binary-encounter-Bethe (BEB) theory on G0W0 levels//ωB97X-D3(BJ) run on gaseous ZnS, name: zinc monosulfide (remark: not checked against measurements) finished: energy of the electron-impact ionisation cross-section maximum = 58 eV
binary-encounter-Bethe (BEB) theory on G0W0 levels//ωB97X-D3(BJ) run on gaseous SiH(OMe)2, name: hydridodimethoxosilicon (remark: not checked against measurements) finished: energy of the electron-impact ionisation cross-section maximum = 78 eV
binary-encounter-Bethe (BEB) theory on G0W0 levels//ωB97X-D3(BJ) run on gaseous SnOCl, name: chlorooxotin (remark: not checked against measurements) finished: energy of the electron-impact ionisation cross-section maximum = 68 eV
binary-encounter-Bethe (BEB) theory on G0W0 levels//ωB97X-D3(BJ) run on gaseous SeBr2, name: selenium dibromide (remark: not checked against measurements) finished: energy of the electron-impact ionisation cross-section maximum = 59 eV
binary-encounter-Bethe (BEB) theory on G0W0 levels//ωB97X-D3(BJ) run on gaseous CF3OCF=CF2, name: perfluoro(methyl vinyl ether) (remark: not checked against measurements) finished: energy of the electron-impact ionisation cross-section maximum = 115 eV
binary-encounter-Bethe (BEB) theory on G0W0 levels//ωB97X-D3(BJ) run on gaseous InF3(PMe3), name: trifluoro(trimethylphosphine)indium (remark: not checked against measurements) finished: energy of the electron-impact ionisation cross-section maximum = 90 eV
binary-encounter-Bethe (BEB) theory on G0W0 levels//ωB97X-D3(BJ) run on gaseous SeMe(NiPr2), name: (diisopropylamido)(methyl)selenium (remark: not checked against measurements) finished: energy of the electron-impact ionisation cross-section maximum = 70 eV
binary-encounter-Bethe (BEB) theory on G0W0 levels//ωB97X-D3(BJ) run on gaseous SiCpF2, name: (cyclopentadienyl)difluorosilicon (remark: not checked against measurements) finished: energy of the electron-impact ionisation cross-section maximum = 80 eV